formula, space group, system, theory, remark, result
Mo2Co2Ni, I4/mmm, "Zn substituting for Co, 1 in 10", DFT (PBEsol), -, D(E) averaged from about 0.4 eV below to about 0.4 eV above E_F 1.143 states/eV per atom; spin polarization near E_F -40.05 %; total spin magnetic moment of the cell 10.79 μ_B; maximum spin magnetic moment on a single atom 1.044 μ_B
Hf4Al2CN, P-3m1, "neutral C-on-N antisite, 32-atom cell", DFT (PBEsol), -, D(E) averaged from about 0.4 eV below to about 0.4 eV above E_F 0.335 states/eV per atom
WMoSi4, Cmme, "neutral W-on-Mo antisite, 36-atom cell", r2SCAN meta-GGA, -, D(E) averaged from about 0.4 eV below to about 0.4 eV above E_F 0.097 states/eV per atom
B2S2Te, -, "neutral vacant Te site in a sheet, 35-atom supercell", DFT (PBE), -, D(E) averaged from about 0.4 eV below to about 0.4 eV above E_F 0.344 states/eV per atom
Nb2SC MAX phase, "P63/mmc, hexagonal", -, TPSS, -, D(E) averaged from about 0.4 eV below to about 0.4 eV above E_F 0.430 states/eV per atom
monoclinic ordered W0.5Mo0.5STe, "Pm, monoclinic", -, PBE+D3(BJ), "doubtful: the average over energy may be far from the value at the Fermi level itself, and can even change the other way", D(E) averaged from about 0.4 eV below to about 0.4 eV above E_F 0.314 states/eV per atom
V3WC4, Pm-3m, -, r2SCAN meta-GGA, -, D(E) averaged from about 0.4 eV below to about 0.4 eV above E_F 0.514 states/eV per atom
hexagonal MoVS4, "P-6m2, hexagonal", "neutral vanadium interstitial, 24-atom supercell", PBE+D3(BJ), -, D(E) averaged from about 0.4 eV below to about 0.4 eV above E_F 0.383 states/eV per atom; spin polarization near E_F 36.88 %; total spin magnetic moment of the cell 1.37 μ_B; maximum spin magnetic moment on a single atom 1.218 μ_B
monoclinic NbW2GeSi5, "Cm, monoclinic", "neutral Ge on the W site (next to 2 Ge and 8 Si), 27-atom supercell", DFT (PBEsol), -, D(E) averaged from about 0.4 eV below to about 0.4 eV above E_F 0.260 states/eV per atom
trigonal ordered W0.25Mo0.75N, "P-3m1, trigonal", "neutral vacant W site, 32-atom supercell", DFT (PBEsol), -, D(E) averaged from about 0.4 eV below to about 0.4 eV above E_F 0.395 states/eV per atom
tetragonal ThAl4C4, "I4/m, tetragonal", "neutral Th on the Al site, 27-atom supercell", DFT (PBEsol), -, D(E) averaged from about 0.4 eV below to about 0.4 eV above E_F 0.124 states/eV per atom
MgCu2-type LuAl2, -, -, SCAN, -, D(E) averaged from about 0.4 eV below to about 0.4 eV above E_F 0.477 states/eV per atom